Calculated properties

rev-vdW-DF2 predicts that NH/Mo(110) (remark: this method missed its lab check) has a reaction energy of formation from gaseous NH3 and gaseous H2 of -1.45 eV.